Ir (Fm-3m), solute In on the (111) surface, unreconstructed, with the B step (close-packed, with a triangular microfacet), on the vicinal (332) surface with terraces 12.5 Å wide, one In per 8.1 Å of step, with In in place of a top-layer Ir atom at the step's foot | GGA-PBEsol (remark: converged only to about 0.04 eV) | work function change relative to the clean surface: -0.06 eV
copper (Cu) (#225), Mg solute atom at the (111) surface, surface: vicinal (332) (unreconstructed), step: B (close-packed, triangular microfacet), terrace width: 11.7 Å, line density: 1 Mg/7.6 Å of step, site: substitutional Mg_Cu (top layer, mid-terrace) | GGA-PBEsol (remark: converged only to about 0.04 eV) | work function change relative to the clean surface: -0.14 eV
TiN (Fm-3m), adsorbed atomic H on the (100) surface, unreconstructed, with the step along [010], on the vicinal (501) surface with terraces 10.5 Å wide, one H per 8.4 Å of step, with H in the terrace's middle, bonded to 1 Ti of the terrace | GGA-PBEsol (remark: converged only to about 0.04 eV) | work function change relative to the clean surface: 0.62 eV
RuAl (Pm-3m), adsorbed atomic C on the (110) surface, unreconstructed, with the step along [1-11], on the vicinal (5 4 -1) surface with terraces 10.9 Å wide, one C per 10.3 Å of step, with C at the step, bonded to 1 Ru of the step's edge, 1 Ru of the terrace, 1 Ru of the step's foot and 1 Al of the step's foot | GGA-PBEsol (remark: converged only to about 0.04 eV) | work function change relative to the clean surface: 0.02 eV
Rh (Fm-3m), solute Cu on the (111) surface, unreconstructed, with the B step (close-packed, with a triangular microfacet), on the vicinal (332) surface with terraces 12.3 Å wide, one Cu per 8.0 Å of step, with Cu in place of a top-layer Rh atom at the step's foot | GGA-PBEsol (remark: converged only to about 0.04 eV) | work function change relative to the clean surface: 0.06 eV
Mo (Im-3m), solute Ga on the (110) surface, unreconstructed, with the step along [1-11], on the vicinal (5 4 -1) surface with terraces 11.5 Å wide, one Ga per 8.1 Å of step, with Ga attached to the step as an adatom | GGA-PBEsol (remark: converged only to about 0.04 eV) | work function change relative to the clean surface: 0.05 eV
cobalt (Co) (#225), In solute atom at the (111) surface, unreconstructed stepped (332) surface, 11.3 Å wide terraces, close-packed B steps with triangular microfacets, decorated with one In adatom every 7.3 Å along the edge | GGA-PBEsol (remark: converged only to about 0.04 eV) | work function change relative to the clean surface: -0.12 eV